Calculated properties

We ran r²SCAN on bicrystal of bcc Mo with interstitial O at the asymmetric Σ33 33.6° boundary (-2 -13 5)∥(-3 -3 2) (MLFF-screened site, rank 1 out of 90 counting from the most stable, areal solute concentration 0.72 atoms/nm²) (remark: not checked against measurements) and found that its segregation energy E_seg, referenced to the lowest-energy site in bulk Mo (negative means segregation is favorable) is -2.56 eV.